First-principles data

Crystal, Space group, Method, Result
three-layer Aurivillius La2Bi2Ti3O12, -, HSE06, HSE06 maximum zone-center phonon frequency without the non-analytical term correction 871 cm⁻¹
orthorhombic CaTi4N6, Cmcm, HSE06, HSE06 maximum zone-center phonon frequency without the non-analytical term correction 942 cm⁻¹; IR intensity of the strongest mode (HSE06) 9385 km/mol per formula unit; volume-normalised total infrared band strength at the HSE06 level 286.65 km/mol per Å³; fraction of the total IR intensity in the strongest line (HSE06) 28 %; wavenumber of the most intense infrared band calculated with HSE06 271 cm⁻¹
tetragonal ZnInAlS4, I-4, HSE06, HSE06 maximum zone-center phonon frequency without the non-analytical term correction 449 cm⁻¹; IR intensity of the strongest mode (HSE06) 686 km/mol per formula unit; volume-normalised total infrared band strength at the HSE06 level 15.63 km/mol per Å³; fraction of the total IR intensity in the strongest line (HSE06) 27 %
rhombohedral Al3O3(PO4), R3m, HSE06, "HSE06 maximum zone-center phonon frequency without the non-analytical term correction 1206 cm⁻¹; HSE06 Raman efficiency of the most intense line between 150 and 450 cm⁻¹ 4.7 10⁻⁹ per cm and steradian; total Raman scattering efficiency in the 150–450 cm⁻¹ range (HSE06, LO modes excluded) 15.9 10⁻⁹ per cm and steradian; Raman area ratio A_peak/A_total (strongest peak within 150–450 cm⁻¹ over full spectrum, HSE06) 13 %"